DFT results

At the r2SCAN+rVV10 level, Cu3SnS8 [R-3] shows a G of 35 GPa and a Young's modulus of elasticity of 91 GPa. At the r2SCAN level, ZnMo2O7 (zinc molybdenum oxide) [R-3] shows a crystal density of 3.34 g/cm3, a decomposition energy ΔEd (compound minus competing phases) of 29 meV atom⁻¹ and a cohesive energy (E_coh) of 5.25 eV atom⁻¹. At the r2SCAN level, La3ScGe3 (lanthanum scandium germanide) [Cc] (remark: the magnetic order is undecided) shows a net magnetization of 0.1 μB per atom. At the r2SCAN+U level, Mo2O(PO4) [I41/amd] shows an E_form of -2.0 eV atom⁻¹. According to r2SCAN, AuGaSiO5 [Cmcm] has a volume of 13 Å3/atom. According to PBEsol, the (11-1) surface of PrH3 [C2/m] has an E_surf of 0.7 J/m2. At the r2SCAN level, tetragonal PdF2 shows a maximum local magnetic moment of 1.33 Bohr magnetons, a μ0M of 0.00 T and an energy of the lowest non-ferromagnetic order relative to the ferromagnetic state of -121 meV per magnetic atom. According to optB86b-vdW, Cr4Pd [I4/m] has an E_form of 0.1 eV atom⁻¹. At the HSE06 level, Fe3PS6 [Cm] shows a calculated direct band gap of 1.52 eV. According to r2SCAN, SrHgHf2O6 (strontium mercury hafnium oxide) [Cmcm] has a crystal density of 9.31 g/cm3, a decomposition energy ΔEd (compound minus competing phases) of 32 meV atom⁻¹ and a cohesive energy (E_coh) of 6.22 eV atom⁻¹. According to r2SCAN+rVV10, ZnMn2SiS5 [Cmm2] has a net magnetization of 0.0 μB per atom. At the r2SCAN level, ScMoN2 (scandium molybdenum nitride) [R-3] shows an E_form of -1.3 eV atom⁻¹.